Crystal & Space group & Method & Remark & Result & expt. \\
\hline
Co$_2$AsPO$_8$ & P-1 & r2SCAN+D3(BJ) & doubtful & hole effective mass (harmonic mean over directions) 4.699 m_0 & - \\
Sn$_2$BO$_3$Br & P321 & r2SCAN meta-GGA & - & hole effective mass (harmonic mean over directions) 1.010 m_0 & - \\
N4S5 & P21 & vdW-DF-C09 & doubtful & hole effective mass (harmonic mean over directions) 2.158 m_0 & - \\
InGa2Al2As5 & R3m & optB88-vdW & - & hole effective mass (harmonic mean over directions) 0.126 m_0 & - \\
RbAuI$_2$ & P6$_3$/mmc & r2SCAN meta-GGA & doubtful & hole effective mass (harmonic mean over directions) 1.382 m_0 & - \\
K$_2$HgBrCl$_3$ & Cm & r2SCAN meta-GGA & doubtful & hole effective mass (harmonic mean over directions) 1.486 m_0 & - \\
MgTa$_2$O$_6$ & C2/m & HSE06 hybrid DFT & doubtful & hole effective mass (harmonic mean over directions) 2.391 m_0 & - \\
NaAlSnTeSe$_3$ & P1 & DFT (PBEsol) & - & hole effective mass (harmonic mean over directions) 1.473 m_0; Hill shear modulus 7.98 GPa; polycrystalline Young's modulus (Hill) 20.79 GPa; highest Γ-point phonon frequency of the simulation cell 374.7 1/cm; formation energy referenced to the I-4 phases of NaAlSnSe$_4$ and NaAlSnTe$_4$ 1.025 meV per atom; Poisson's ratio ν$_H$ in the Hill approximation 0.302 & - \\
B$_4$AsP$_3$ & Cm & r2SCAN+D3(BJ) & - & hole effective mass (harmonic mean over directions) 0.332 m_0 & - \\
Sn2ZrS4Se2 & P3m1 & rVV10 & - & hole effective mass (harmonic mean over directions) 0.340 m_0; Hill shear modulus 20.77 GPa; polycrystalline Young's modulus (Hill) 52.35 GPa; elastic stiffness c11 111.9 GPa; elastic stiffness c12 30.33 GPa & - \\
BaCaBO$_3$F & P-6 & MS1 & doubtful & hole effective mass (harmonic mean over directions) 1.747 m_0 & - \\
SrHfV$_2$O$_8$ & P-3m1 & DFT (PBEsol) & doubtful & hole effective mass (harmonic mean over directions) 2.104 m_0 & - \\
Hf$_4$Au$_4$InGa$_3$ & P-43m & DFT-LDA & - & hole effective mass (harmonic mean over directions) 0.533 m_0 & - \\
Na$_2$YAgI$_6$ & R3 & HSE06 hybrid DFT & doubtful & hole effective mass (harmonic mean over directions) 0.851 m_0 & - \\
Al$_7$As$_4$Sb$_3$ & R3m & AM05 & - & hole effective mass (harmonic mean over directions) 0.261 m_0 & - \\
Sr6Al4AsP7 & P1 & DFT-LDA & - & hole effective mass (harmonic mean over directions) 0.349 m_0 & - \\
AgBiSTe & R3m & DFT (PBEsol) & doubtful: the gap is so narrow that the bands may be inverted & hole effective mass (harmonic mean over directions) 0.219 m_0 & - \\
CsNaMg$_2$Bi$_2$ & P4mm & r2SCAN meta-GGA & - & hole effective mass (harmonic mean over directions) 0.418 m_0 & - \\
CuAu-type CuGaS$_2$ & - & mBEEF & - & hole effective mass (harmonic mean over directions) 0.490 m_0 & CuGaS2 (phase not stated): hole mass = 0.69 m_e (average) \\
Ba$_3$Sc$_2$Cu$_2$O$_5$S$_2$ & I4/mmm & r2SCAN+D3(BJ)-ATM & - & hole effective mass (harmonic mean over directions) 1.244 m_0 & - \\
Ag2Al2SO3 & Pc & DFT-LDA & doubtful & hole effective mass (harmonic mean over directions) 2.152 m_0 & - \\
In6P5Sb & C222 & r2SCAN meta-GGA & - & hole effective mass (harmonic mean over directions) 0.140 m_0 & - \\
In$_4$Si$_3$GeO$_{14}$ & P1 & r2SCAN meta-GGA & doubtful: the cell isn't fully relaxed & hole effective mass (harmonic mean over directions) 2.247 m_0; highest Γ-point phonon frequency of the simulation cell 1173 1/cm; formation energy referenced to the P21/c phases of In$_2$Si$_2$O$_7$ and In$_2$Ge$_2$O$_7$ 4.118 meV per atom & - \\
CsLi$_2$BiBr$_6$ & R-3 & r2SCAN+D4 & - & hole effective mass (harmonic mean over directions) 2.250 m_0 & - \\
MgZnSe2 & P3m1 & mTASK & - & hole effective mass (harmonic mean over directions) 0.499 m_0 & - \\
SrLa$_2$ZrO$_6$ & R3 & WC & - & hole effective mass (harmonic mean over directions) 2.034 m_0 & - \\
In$_2$SbGaAlAs$_5$ & Cm & r2SCAN meta-GGA & - & hole effective mass (harmonic mean over directions) 0.496 m_0; highest Γ-point phonon frequency of the simulation cell 349.1 1/cm & - \\
Be$_2$Mg$_2$Se$_3$Te & R3m & N12 & - & hole effective mass (harmonic mean over directions) 0.399 m_0; elastic stiffness c11 75.62 GPa; elastic stiffness c12 34.68 GPa; elastic stiffness c13 29.12 GPa; elastic stiffness c33 121.0 GPa & - \\
YTlGeCl6 & P312 & DFT-LDA & - & hole effective mass (harmonic mean over directions) 1.675 m_0; Hill shear modulus 5.86 GPa; polycrystalline Young's modulus (Hill) 16.25 GPa; elastic stiffness c11 42.33 GPa; elastic stiffness c12 31.29 GPa & - \\
Hf$_2$PbSiO$_8$ & Cmm2 & r2SCAN meta-GGA & - & hole effective mass (harmonic mean over directions) 2.027 m_0 & - \\
NaMg$_4$PAs$_2$ & P4/mmm & r2SCAN meta-GGA & doubtful & hole effective mass (harmonic mean over directions) 0.527 m_0 & - \\
RbNaTl$_2$BrCl$_3$ & Pm & DFT (PBEsol) & doubtful & hole effective mass (harmonic mean over directions) 1.609 m_0 & - \\